First-principles data

Compound  Symmetry  Case  Functional  Remark  Surface energy σ [J/m2]
V2In  I4/mmm  (100) surface, 7.9 Å film  r2SCAN  -  2.25
InO4W(010)  Cmmm  10.5 Å film  HSEsol  doubtful: it includes the strain energy of another functional's geometry  0.93
Nb2Co  I4/mcm  (101) surface, 3.8 Å film  PET-OMat-S (machine-learned potential)  -  2.36
OSc2Zr(11-20)  P63/mmc  4.7 Å film  MACE-MPA-0 (machine-learned potential)  -  1.37
Cs2GeBr6  Fm-3m  (110) surface, 3.8 Å film  HSE06  -  0.10
BaLaPd2Sb2(11-20)  P-3m1  4.6 Å film  r2SCAN  -  0.90
CrF6Rb(11-20)  R-3  3.8 Å film  PBEsol  -  0.09
BiLaO3(10-11)  R-3  10.2 Å film  SCAN  doubtful: it includes the strain energy of another functional's geometry  0.79
Ba4BiOSb(100)  I4mm  10.4 Å film  PBEsol  -  0.54
GaNiTa(10-10)  P-62m  16.3 Å film  HISS  doubtful: it includes the strain energy of another functional's geometry  3.05
Ba4Mg5Y(110)  P4/mmm  8.7 Å film  PET-OMat-S (machine-learned potential)  -  0.36
ordered ScTe0.5S0.5(11-20)  R3m  5.6 Å film  r2SCAN  -  0.92
InPt4(001)  Imma  6.9 Å film  SOGGA  doubtful: it includes the strain energy of another functional's geometry  2.00
AuCa4Pt(101)  P4/mmm  12.1 Å film  mBEEF  doubtful: it includes the strain energy of another functional's geometry  0.43
Cu2GaAsSe4  I-42m  (100) surface, 11.4 Å film  r2SCAN  -  0.53
AgGa2Pt2(100)  P4/mbm  11.1 Å film  PET-MAD-S 1.6 (machine-learned potential)  -  1.44